First-principles data

Q: What does MACE-MPA-0 (machine-learned potential) give for In11 Nb5 (P4mm)?
A: The enthalpy of formation is 0.14 eV atom⁻¹.

Q: What does PBEsol give for a 2D sheet of ordered GeSe0.5Te0.5 (εxx = +3%, other strain components zero, x ∥ shortest lattice vector)?
A: The ⟨dNN⟩ is 2.598 angstrom, the z_max − z_min of the atomic positions is 2.808 angstrom, the shortest Te–neighbor distance in the first coordination shell is 2.709 angstrom and the maximum first-shell bond length around tellurium is 2.854 angstrom.

Q: What does optB86b-vdW+U give for La2 Pt5 Si2 (P4/mmm)?
A: The density of states within about 0.2 eV of the Fermi energy is 0.428 states/eV per atom.

Q: What does EV93 give for F4 H2 Sr1 (Fddd)?
A: The average electron effective mass is 0.58 m_0.